Computed values

r2SCAN+U predicts that the neutral V_O defect in Ag2CoGeO4 (No. 7) (oxygen chemical potential at its upper limit) has a defect formation energy of 2.80 eV.

DFT (r2SCAN) predicts that a neutral O vacancy in La2TiRuO6 (P21/c) (O-rich) has a defect formation energy of 5.03 eV.

DFT (r2SCAN) predicts that the neutral V_Y defect in AgSi3Y2 (No. 191) (yttrium chemical potential at its upper limit) has a defect formation energy of 3.52 eV.

DFT (r2SCAN) predicts that the neutral V_N defect in FeN4Ti6 (No. 63) (nitrogen chemical potential at its upper limit) has a defect formation energy of 3.59 eV.

r2SCAN+rVV10 predicts that the neutral V_Ga defect in hexagonal gallium(II) sulfide (gallium chemical potential at its upper limit) has a defect formation energy of 3.13 eV.

DFT (r2SCAN) predicts that a neutral Ga vacancy in GaZr4N4 (P4mm) (Ga-rich) has a defect formation energy of 0.39 eV.

r2SCAN+rVV10 gives a neutral Se vacancy in Li10Ca2Te3Se4 (P-3m1) (Se-rich) a defect formation energy of 5.05 eV.

DFT (r2SCAN) predicts that a neutral Zn vacancy in Zn24S23 (Cm) (Zn-rich) has a defect formation energy of 1.04 eV.

DFT (r2SCAN) predicts that the neutral V_O defect in HfO5Te (No. 2) (oxygen chemical potential at its upper limit) has a defect formation energy of 2.07 eV.

DFT (r2SCAN) gives a neutral O vacancy in CaIn2O4 (Fd-3m) (O-rich) a defect formation energy of 4.78 eV.

DFT (r2SCAN) gives the neutral V_Pt defect in L12 PbPt3 (No. 221) (platinum chemical potential at its upper limit) a defect formation energy of 0.13 eV.

r2SCAN+U predicts that the neutral V_O defect in O6TaTi2 (No. 12) (oxygen chemical potential at its upper limit) has a defect formation energy of 6.25 eV.

DFT (r2SCAN) gives the neutral V_Mg defect in Mg9P20PdSi10 (No. 1) (magnesium chemical potential at its upper limit) a defect formation energy of 3.96 eV.

DFT (r2SCAN) predicts that the neutral V_Cu defect in Cu3Ga2LaO12Rh2 (No. 201) (copper chemical potential at its upper limit) has a defect formation energy of 4.00 eV.

r2SCAN+rVV10 predicts that the neutral V_Te defect in Ir2S3Te (No. 62) (tellurium chemical potential at its upper limit) has a defect formation energy of 2.58 eV.

r2SCAN+rVV10 predicts that the neutral V_O defect in FeLaMgO6Sr (No. 146) (oxygen chemical potential at its upper limit) has a defect formation energy of 2.35 eV.

r2SCAN+rVV10 predicts that the neutral V_Cd defect in Cd5Hg5S8Te2 (No. 5) (cadmium chemical potential at its upper limit) has a defect formation energy of 2.99 eV.

DFT (r2SCAN) predicts that a neutral Al vacancy in Mn5Al2B2 (Cmce) (Al-rich) has a defect formation energy of 2.03 eV.

r2SCAN+U gives a neutral O vacancy in NiNb2O6 (Pbcn) (O-rich) a defect formation energy of 5.92 eV.

DFT (r2SCAN) gives a neutral Fe vacancy in TiWFe4Al2 (P4/mmm) (Fe-rich) a defect formation energy of 1.72 eV.

DFT (r2SCAN) gives the neutral V_O defect in magnesium aluminate spinel (oxygen chemical potential at its upper limit) a defect formation energy of 7.23 eV.

DFT (r2SCAN) predicts that the neutral V_N defect in HfN2Ra (No. 33) (nitrogen chemical potential at its upper limit) has a defect formation energy of 4.07 eV.

DFT (r2SCAN) gives the neutral V_O defect in O12WY6 (No. 148) (oxygen chemical potential at its upper limit) a defect formation energy of 6.10 eV.